Crystal	Space group	Case	Functional	Remark	Result
zinc-blende AlAs	F-43m	C on As's site next to Si on Al's site, charge 0, C3v symmetry, local vibrational mode: the 3rd highest of 5 found about its light atoms, mostly of atoms other than the defect's Si and C, 2-fold degenerate, in a phonon gap	DFT-r2SCAN	its lab check passed, but had no case like this; further local modes may be missing	Δω<sub>harm</sub> (²⁸Si→³⁰Si at defect Si) -0.3 cm^-1
surface step Mo(PF<sub>3</sub>)<sub>6</sub>* → Mo(PF<sub>3</sub>)<sub>5</sub>* + PF<sub>3</sub>* on Si-terminated tetragonal MoSi<sub>2</sub>(112) with a preadsorbed N(CH<sub>3</sub>)<sub>2</sub> coverage of 1.2 nm⁻²	-	slab area 1.65 × 10⁻¹⁴ cm² per cell	optB88-vdW//rev-vdW-DF2	the same calculation in rev-vdW-DF2 missed its lab check on clean surfaces' barriers	barrier height from the adsorbed reactant to the transition state 1.20 eV; E<sub>TS</sub> − E(gas-phase reactant) 0.31 eV; transition-state destabilization relative to the clean surface, both energies referenced to the gas (positive = less stable) -0.20 eV
amorphous oxide of Ga and Zn in the atomic ratio 2:1	-	O atom (bonded to 3 Ga and 1 Zn; to 2 Ga and 1 Zn without the defect; 3.12 Å from the defect) at an O vacancy (charge +2; the missing O was bonded to 2 Ga and 1 Zn; nearest metals Ga at 1.9 Å, Ga at 2.0 Å, Zn at 2.0 Å, Zn at 3.2 Å and Ga at 3.3 Å)	DFT-r2SCAN	such values missed their lab check; a learned potential made the glass; includes a lasting rearrangement of the glass	¹⁷O QCC (C_Q) -2.38 MHz; electric field gradient asymmetry parameter 0.48
Ru(EtCp)2 adsorbed on hydroxylated bixbyite In2O3(111), with 3.4 bridging OH per nm²	-	adsorbed as the whole molecule, 0.56 per square nanometre	r2SCAN+rVV10	-	net QTAIM charge of the adsorbate -0.01 e; vacuum level shift ΔE<sub>vac</sub> due to adsorption -0.07 eV
a regular Ge-Ge bond with added N near the interface of GeO2 on Ge(001)	-	1.1 Å into the Ge from interface 1	HISS	one site in one model; the defect moves or rebonds away from this site; includes a wider rearrangement of the stack; not checked against measurements	nitrogen binding energy referenced to the free atom for a Fermi level at the germanium valence band edge (positive when bound) 3.56 eV; binding energy E<sub>b</sub> with respect to a free N atom (E<sub>F</sub> at Ge mid-gap, E<sub>b</sub> > 0 if bound) 3.10 eV
InGaZnO<sub>4</sub> with an amorphous structure	-	O atom (bonded to 1 In, 1 Ga and 2 Zn; 3.70 Å from the defect) at an O vacancy with one H 4.0 Å away (charge -1; as H on metal; the missing O was bonded to 1 In, 1 Ga and 1 Zn; the metals nearest to the vacant site are Ga at 1.4 Å, In at 1.7 Å, Zn at 2.2 Å, Zn at 3.3 Å and In at 3.5 Å)	HSE06 on r2SCAN geometries	such values missed their lab check; a learned potential made the glass; metals trap two of the electrons, and in HSE06 such forms are almost never as stable as charge +1	¹⁷O QCC (C_Q) -2.42 MHz
V/Au(100) (single adatom)	-	-	r2SCAN+rVV10	this method missed its lab check on barriers	E<sub>d</sub> (hopping, easiest direction) 0.867 eV; E<sub>exch</sub>, barrier for swapping with a top-layer atom 0.227 eV
GaP (F-43m) with Cd on 1.56% of the Ga sites (3.9×10²⁰ cm⁻³)	-	periodic array of neutral dopants, at the undoped r2SCAN lattice, no spin-orbit coupling	TASK on r2SCAN geometries	not checked against measurements	CBM-referenced L-valley energy of the dopant-free host 0.232 eV; change in L-valley energy upon doping, measured from the conduction band edge -0.006 eV; energy of the zone-centre electron valley measured from the conduction-band edge, without doping 0.797 eV; conduction valley shift (E<sub>Γ</sub> − E<sub>c</sub>)_doped − (E<sub>Γ</sub> − E<sub>c</sub>)_undoped -0.030 eV
C diffusion along the Σ9 (114)[1-10] symmetric tilt grain boundary in bcc Mo	-	-	DFT-r2SCAN	this method missed its lab check	activation enthalpy of diffusion in the [1-10] direction, including any defect formation enthalpy 1.65 eV; activation enthalpy of diffusion in the [22-1] direction, including any defect formation enthalpy 3.46 eV; activation energy difference relative to bulk diffusion, along the easiest direction 0.33 eV; Q<sub>gb</sub> − Q<sub>v</sub> + E<sub>seg</sub> (minimum over directions, E<sub>seg</sub> < 0 for segregation) -2.41 eV
alpha-Al2O3	R-3c	C on Al's site next to Zr on Al's site, charge -1, spin 1/2, about C1 symmetry, nucleus: O with 3 Al at 1.77 to 1.88 Å, 2.45 Å from the atom with the most spin	PBEsol on HSE06 geometries	this charge is never the stable one	¹⁷O hyperfine coupling (A<sub>xx</sub> + A<sub>yy</sub> + A<sub>zz</sub>)/3 -23.5 MHz; electron–nuclear dipolar coupling constant T for ¹⁷O (A∥ = A<sub>iso</sub> + 2T) -5.40 MHz; nuclear quadrupole coupling constant of ¹⁷O 3.00 MHz; N↑ − N↓ in the atom's Voronoi cell 0.034 electrons
cleavage of Si–P in Si(OH)<sub>3</sub>–PH<sub>2</sub> by HF<sub>2</sub>⁻ (aq.), phosphorus-doped Si cluster model	-	3 added explicit waters, c(etchant) = 1 mol/L, along the associative path	r2SCAN-D4/SMD//B3LYP-D4	this method missed its lab check	Δ‡G at 25 °C (greatest increase from the reactants or any preceding local minimum) 47.0 kJ mol⁻¹; log10 of the Eyring rate constant per bond (s⁻¹) at 25 °C and 1 M etchant 4.6
[TeO(OH)<sub>2</sub>(H<sub>2</sub>O)<sub>2</sub>](aq) + C<sub>4</sub>H<sub>6</sub>O<sub>6</sub>(aq) = [Te(C<sub>4</sub>H<sub>4</sub>O<sub>6</sub>)(OH)<sub>2</sub>(H<sub>2</sub>O)<sub>2</sub>](aq) + H<sub>2</sub>O	-	ligand, in any protonation state: L-tartrate	PBE0-D3(BJ)/SMD//B3LYP-D4 with 12 explicit outer waters	not checked against measurements, and ωB97M-V/SMD's mean absolute error on binding constants is 2.5 log units	base-10 logarithm of the equilibrium constant at 25 °C 3.2